Computed values

Formula & Case & Functional & Remark & Stable charge with the Fermi level at the VBM of amorphous InGaZnO4 [e] & Stable charge with the Fermi level at the CBM of amorphous InGaZnO4 [e] \\
\hline
N_O point defect close to the interface of amorphous SiO2 on amorphous InGaZnO4 & a-InGaZnO4 side of interface 1, d = 3.0 Å & HSE & one site in one model; shallow levels aren't counted; includes a wider rearrangement of the stack; its depth differs with its charge & 7 & -1 \\